Computed values

| Formula | Space group | Case | Theory | Remark | Formation energy [eV] |
|---|---|---|---|---|---|
| Ti12PtIn3 | No. 123 | V_Ti⁰ (site 4 of 5), 32-atom host supercell, chemical potentials taken from the elemental phases | r²SCAN+SOC | doubtful: it includes the strain energy of another functional's geometry | 1.63 |
| MgZr2Pt2 | No. 127 | H_i⁰, 30-atom host supercell, chemical potentials taken from the elemental phases | r²SCAN | - | -0.42 |
| Ti3Pd2Al2 | No. 166 | V_Ti⁰ (next to 6 Al, 6 Pd and 2 Ti), 28-atom host supercell, chemical potentials taken from the elemental phases | SOGGA | doubtful: it includes the strain energy of another functional's geometry | 1.67 |
| Zr3TaC2N2 | No. 166 | V_Ta⁰, 32-atom host supercell, chemical potentials taken from the elemental phases | r²SCAN | - | 5.93 |
| Hf7TaC6N2 | No. 8 | V_Hf⁰ (site 1 of 7), 48-atom host supercell, chemical potentials taken from the elemental phases | HSE | doubtful: it includes the strain energy of another functional's geometry | 6.21 |
| Sr2Pt4Si3 | C2 | neutral He interstitial, 36-atom cell, from the pure elements | r²SCAN | doubtful: the cell, or its vacuum, may be too small for this result | 1.22 |
| PdAu | No. 12 | V_Pd⁰, Pd-rich case, periodic cell with 36 atoms | r²SCAN | - | 1.01 |
| NbSn2S6 | No. 148 | Li_i⁰, 36-atom host supercell, chemical potentials taken from the elemental phases | TM | doubtful: it includes the strain energy of another functional's geometry | -2.43 |